DFT results

We ran PBEsol+D3(BJ)-ATM+SOC on NaAgPo (space group P4/nmm) and found that its lowest optical phonon at the zone centre (negative if imaginary) is 25.57 cm⁻¹.

We ran r2SCAN+D3(BJ) on BiSbSSe2 (space group C2/m) and found that its density is 6.379 g/cm³, its mean distance to the nearest neighbour is 2.748 Å, its lattice constant a is 19.28 Å, its lattice constant b is 4.046 Å, its lattice constant c is 7.004 Å and its β of the conventional cell is 97.04 °.

When LuRu2Ga2B (space group P4/mmm) is calculated with WC (remark: doubtful: it includes the strain energy of another functional's geometry), the formation energy is -0.54 eV/atom.

When TiCuCoAl (space group F-43m) is calculated with PET-OMat-S (machine-learned potential), the lowest optical phonon at the zone centre (negative if imaginary) is 125.0 cm⁻¹.